Computed values

[the study of a defect in DD-RSH-CAM (with r2SCAN+rVV10's lattice and size correction)] BiInWO6 in No. 29, H interstitial defect: defect acceptor level above the VBM (DD-RSH-CAM) = 3.96 eV
[the study of a defect in DD-RSH-CAM (with r2SCAN's lattice and size correction)] Sr2IrTaO6 in No. 14, Sr-site Na: defect acceptor level above the VBM (DD-RSH-CAM) = 0.73 eV, DD-RSH-CAM energy separation between the deepest defect level and the nearer of the VBM and CBM = 0.73 eV
[the study of a defect in DD-RSH-CAM (with r2SCAN's lattice and size correction)] InAlO3 in No. 33, H interstitial defect: defect acceptor level above the VBM (DD-RSH-CAM) = 5.58 eV, DD-RSH-CAM energy separation between the deepest defect level and the nearer of the VBM and CBM = 0.15 eV, EC − ED of interstitial hydrogen (DD-RSH-CAM) = 0.15 eV, ΔE_form(H_i, q = +1, EF = E_VBM) from DD-RSH-CAM with a H2(g) reservoir = -3.67 eV